Calculated properties

[r2SCAN] CsLiF2 (space group C2/c): mass density = 4.17 g/cm3, E_hull (compound itself excluded from the hull) = -5 meV per atom, cohesive energy = 4.02 eV per atom